Simulation summary

- otherwise H-terminated Si(110), loss peak (mostly the Ge-H stretch of GeH bonded to three Si) in the infrared difference spectrum (after less before, reacting groups only, field normal to the surface, 20 cm-1 line width) of the step Cl* + H* → HCl(g) (at two top atoms that face each other across a trough (Ge-Cl and Ge-H)), simulation cell of 1.3 nm²: r2SCAN+rVV10 (remark: the product may have lower forms) vibrational frequency in the harmonic approximation 2098 cm^-1
- indium gallium oxide (amorphous, 1 In per 5 Ga), Ga atom (bonded to 5 O at 1.83 to 2.17 Å), pristine structure from quench run 7: HSE06 on r2SCAN geometries (remark: such values missed their lab check; a learned potential made the glass) C_Q(⁷¹Ga) 20.5 MHz